Within r²SCAN, Zn3Ta3C (Fd-3m, cubic) is found to have a magnetic moment per atom of 0.0 Bohr magnetons per atom.